{"compound": "hydroxylated monoclinic HfO2 (-111) facet with 2.3 terminal OH and 2.3 μ-OH groups per nm²", "system": "surface Hf atom (bonded to 6 O, and to N of the adsorbate; 1.6 Å below the adsorbate-free surface's top heavy atom) beside intact adsorbed pyridine, adsorbed at a surface density of 0.76 × 10¹⁴ per cm²", "method": "r2SCAN on r2SCAN+rVV10 geometries", "Bader charge of Hf (ground state) [e]": 2.67, "Bader charge of Hf (with the core hole, counting its charge) [e]": 2.80}